{"compound": "the transition state of the gas-phase reaction Ru(chd)(CO)2 + SiH3NHSiH3 → RuH(N(SiH3)2)(chd)(CO)2", "system": "singlet path; second reactant: a molecular model of an imide bridge; surface modeled: silicon nitride; chd: 1,3-cyclohexadiene", "method": "ωB97X-D3(BJ)", "d(H–N) of the breaking bond [angstrom]": 1.59, "H–N Mayer BO (bond being broken)": 0.20, "bond-forming Ru···H distance [angstrom]": 1.60, "Mayer bond order between the bond-forming Ru and H atoms": 0.63, "bond-forming Ru···N distance [angstrom]": 2.18, "Mayer bond order between the bond-forming Ru and N atoms": 0.46}